Computed values

Within OFR2, A15 Mo3Sn is found to have a density of states N(E) averaged over approximately EF ± 0.4 eV of 0.584 states/eV per atom.
AlAs2In2Sb (Cm) was studied in PBEsol, where its θD from elastic constants equals 250.1 K.
the indium manganese zirconium sulfide In2MnZr2S6 (C2/m) was studied in HISS (remark: not the ground state; doubtful), where its electron effective mass equals 0.64 m_0.
The (010) face of Pd4CuSn intermetallic (C2/m) (d_slab = 8.6 Å) was studied in HSE06 (remark: doubtful: it includes the strain energy of another functional's geometry), where its surface energy per unit area equals 1.32 J/m².
Al4As3GaP2 (I-4m2) was studied in r2SCAN, where its calculated direct gap Eg,dir equals 1.881 eV.
Within PBEsol, neutral Ag_{Cr} in silver nickel chromium selenide Ag2NiCr2Se6 (C2/m) (pure-element reservoirs, 33-atom supercell) is found to have an E_f of 1.35 eV.
Within PBEsol, Pb_{Sb} in CLa3Sb (P6_3/mmc) (1 of 6 replaced) is found to have a substitution energy of 0.95 eV.
The (100) face of Co4Ni5 intermetallic (I4/mmm) (d_slab = 3.7 Å) was studied in PBEsol, where its surface energy per unit area equals 2.79 J/m².